Mo2SeTe3 (Pm) was studied in r²SCAN+D3(BJ), where its lattice constant a equals 6.300 Å, its lattice constant b equals 3.410 Å, its lattice constant c equals 6.960 Å, its density equals 7.261 g/cm³, its mean distance to the nearest neighbour equals 2.641 Å and its β of the conventional cell equals 90.89 °.
Within r2SCAN, tetragonal Y$_2$ZrSb$_3$ (I4/mmm, no. 139) is found to have a lattice constant a of 4.298 Å and a lattice constant c of 18.19 Å.
Hg substituting for Cd (next to 1 S and 3 Se) in Mg2Cd2S3Se (R3m) (1 in 8) was studied in r2SCAN, where its lattice constant a equals 4.126 Å, its lattice constant c equals 40.51 Å, its mean distance from the doped site to its 4 nearest neighbours equals 2.616 Å and its change in volume per atom equals 0.141 %.
Sc substituting for Ti in B11 TiAg (P4/nmm) (1 in 16) was studied in r2SCAN, where its lattice constant a equals 2.906 Å, its lattice constant c equals 8.209 Å, its mean distance from the doped site to its 12 nearest neighbours equals 2.921 Å and its change in volume per atom equals 1.104 %.
W substituting for Ga in chalcopyrite AgGaS2 (I-42d) (1 in 10) was studied in HSE06, where its lattice constant a equals 5.763 Å, its lattice constant c equals 10.54 Å, its mean distance from the doped site to its 4 nearest neighbours equals 2.307 Å and its change in volume per atom equals 0.465 %.
Within r2SCAN, oxygen-site hydrogen (next to 4 Ca) in pyrochlore Ca$_2$Ta$_2$O$_7$ (1 in 28) is found to have a lattice constant a of 10.46 Å, a mean distance from the doped site to its 4 nearest neighbours of 2.367 Å and a change in volume per atom of 0.128 %.
Within PBEsol, Sn substituting for Sb (next to 2 S) in Sb4S3Te3 (P1) (1 in 12) is found to have a lattice constant a of 7.157 Å, a lattice constant b of 7.136 Å, a lattice constant c of 8.232 Å, a mean distance from the doped site to its 2 nearest neighbours of 2.550 Å and a change in volume per atom of -2.203 %.
Fr2TlTaO4 (Imm2) was studied in HSE06, where its lattice constant a equals 6.416 Å, its lattice constant b equals 9.304 Å and its lattice constant c equals 7.118 Å.
Li₃PrSb₂ (#164) was studied in PBEsol, where its lattice constant a equals 4.546 Å, its lattice constant c equals 7.238 Å, its density equals 5.194 g/cm³, its mean distance to the nearest neighbour equals 2.821 Å and its shortest distance between two atoms equals 2.724 Å.
Ti substituting for Ta in Zr2TaMoC4 (P1) (1 in 4) was studied in r2SCAN (remark: doubtful: the cells may differ in a second way, such as a distortion that only some of them made, so their differences needn't come from the stated change), where its lattice constant a equals 3.222 Å, its lattice constant b equals 5.556 Å, its lattice constant c equals 5.576 Å, its mean distance from the doped site to its 6 nearest neighbours equals 2.238 Å and its change in volume per atom equals -0.148 %.
Ta substituting for Ti in CrTi2Ge2 (P4/mbm) (1 in 12) was studied in r2SCAN, where its lattice constant a equals 6.425 Å, its lattice constant c equals 3.609 Å, its mean distance from the doped site to its 6 nearest neighbours equals 2.663 Å and its change in volume per atom equals 0.267 %.
Within r2SCAN, monoclinic PdAu$_2$Sn$_4$ (C2/m, no. 12) is found to have a lattice constant a of 12.93 Å, a lattice constant b of 4.206 Å, a lattice constant c of 6.892 Å, a density of 10.04 g/cm³, a mean distance to the nearest neighbour of 2.735 Å and a β of the conventional cell of 120.7 °.
Sn substituting for Se (site 4 of 4) in 6R-TaSe2 (R3m) (6.25% Sn) was studied in r²SCAN+rVV10, where its lattice constant a equals 3.456 Å, its lattice constant c equals 37.50 Å, its mean distance from the doped site to its 3 nearest neighbours equals 2.933 Å and its change in volume per atom equals -2.123 %.
Selenium-site tellurium (5-fold site) in triclinic IrIn$_6$Se$_2$S (P1, no. 1) (1 in 6) was studied in PBEsol, where its lattice constant a equals 6.530 Å, its lattice constant b equals 6.721 Å, its lattice constant c equals 7.649 Å, its mean distance from the doped site to its 5 nearest neighbours equals 3.056 Å and its change in volume per atom equals 0.803 %.
Within r2SCAN, magnesium-site germanium in rock salt MgO (1 in 27) is found to have a lattice constant a of 4.231 Å, a mean distance from the doped site to its 6 nearest neighbours of 2.234 Å and a change in volume per atom of 1.905 %.
Arsenic-site silicon (next to 2 Bi and 4 Sb) in monoclinic BiSbAs$_2$ (Pm, no. 6) (1 in 16) was studied in r2SCAN, where its lattice constant a equals 4.510 Å, its lattice constant b equals 4.091 Å, its lattice constant c equals 6.107 Å, its mean distance from the doped site to its 6 nearest neighbours equals 2.975 Å and its change in volume per atom equals 0.020 %.
Sulfur-site phosphorus (next to 3 Mo) in hexagonal MoTaS$_4$ (P$\bar{6}$m2, no. 187) (1 in 16) was studied in r²SCAN+rVV10, where its lattice constant a equals 3.266 Å, its lattice constant c equals 12.20 Å, its mean distance from the doped site to its 3 nearest neighbours equals 2.414 Å and its change in volume per atom equals -0.302 %.
Within r2SCAN, bromine-site selenium (site 1 of 2) in triclinic Sc$_4$BBr$_3$Cl$_2$ (P$\bar{1}$, no. 2) (1 in 9) is found to have a lattice constant a of 3.654 Å, a lattice constant b of 7.482 Å, a lattice constant c of 8.610 Å, a mean distance from the doped site to its 4 nearest neighbours of 2.755 Å and a change in volume per atom of -0.912 %.
Within r2SCAN, yttrium-site hafnium (site 2 of 2) in monoclinic Y$_3$GeTe$_2$ (C2/m, no. 12) (1 in 18) is found to have a lattice constant a of 7.401 Å, a lattice constant b of 12.82 Å, a lattice constant c of 7.498 Å, a mean distance from the doped site to its 6 nearest neighbours of 2.967 Å and a change in volume per atom of -1.055 %.
Aluminum-site boron in orthorhombic ScIn$_2$Al$_2$N$_5$ (Imm2, no. 44) (1 in 10) was studied in r2SCAN, where its lattice constant a equals 3.303 Å, its lattice constant b equals 17.07 Å, its lattice constant c equals 4.544 Å, its mean distance from the doped site to its 4 nearest neighbours equals 1.688 Å and its change in volume per atom equals -1.976 %.
Within r2SCAN, Si substituting for B in SrB2F8 (C2/m) (1 in 8) is found to have a lattice constant a of 11.98 Å, a lattice constant b of 4.978 Å, a lattice constant c of 4.643 Å, a mean distance from the doped site to its 4 nearest neighbours of 1.675 Å and a change in volume per atom of 2.505 %.
Within r2SCAN, tetragonal SrMg$_2$InSn (I4mm, no. 107) is found to have a lattice constant a of 4.709 Å and a lattice constant c of 12.61 Å.
Within r2SCAN, mercury-site silver (site 1 of 3) in monoclinic Cd$_5$Hg$_3$Se$_4$Te$_4$ (Pm, no. 6) (1 in 6) is found to have a lattice constant a of 7.363 Å, a lattice constant b of 4.448 Å, a lattice constant c of 15.58 Å, a mean distance from the doped site to its 4 nearest neighbours of 2.680 Å and a change in volume per atom of -0.937 %.
Within r2SCAN, ruthenium-site gold in monoclinic LaRuSi$_2$ (P2$_1$/m, no. 11) (1 in 8) is found to have a lattice constant a of 4.545 Å, a lattice constant b of 4.153 Å, a lattice constant c of 8.376 Å, a mean distance from the doped site to its 5 nearest neighbours of 2.564 Å and a change in volume per atom of 1.022 %.